Calculated properties

crystal, system, functional, remark, result
a-SiO2 (4.1 OH/nm²), "band of the symmetric Si-Cl stretch of Cl bonded to Si (mixed with the skeletal bend at Si bonded to two Cl, O and Si; Si-Si stretch of Si bonded to three Cl and Si; the lower in wavenumber of 2 such; one mode per cell) at the reacting site after the step O-H* + Si2Cl6 → O-Si(SiCl3)Cl2* + HCl (SiCl3 = trichlorosilyl), 1.5 nm² cell", r2SCAN+rVV10, "one small patch, and a learned potential made the glass; the product may have lower forms", mean length of the stretching bonds 2.038 Å; Cartesian force constant between the bond's two atoms (along the bond) 15.6 eV/Å²
otherwise H-covered Si(001)-2×1, "band of the symmetric C-H stretch of CH3 bonded to Si (one mode per cell) at the reacting site after the step SiH3CH3(g) → SiH3* + CH3* (at the two atoms of one dimer (bare Si and bare Ge)), 2.4 nm² cell", rev-vdW-DF2, the product may have lower forms, mean length of the stretching bonds 1.103 Å
β-Si3N4(0001) covered with NH2 (6.0 nm⁻²) and NH (6.0 nm⁻²), "band of the antisymmetric N-H stretch of weakly hydrogen-bonded NH2 bonded to Si (3 modes per cell) at the reacting site before the step N-H* + Si(nPr)(OMe)3 → N-Si(nPr)(OMe)2* + MeOH, 1.5 nm² cell", r2SCAN+rVV10, -, mean length of the stretching bonds 1.011 Å; Cartesian force constant between the bond's two atoms (along the bond) 41.8 eV/Å²; hydrogen-bond length from H to N 2.24 Å